DFT results

Within HSE06, monoclinic Zr2Ti2CrN5 [Cm] (UUD spin structure) (remark: doubtful: it includes the strain energy of another functional's geometry) is found to have an E − E(FM start) of 41.65 meV per Cr atom.
orthorhombic RuCrSb2 [Pmc2_1] (moments alternating up-down-up-down) was studied in r2SCAN (remark: doubtful), where its E − E(FM start) equals 135.5 meV per Cr atom.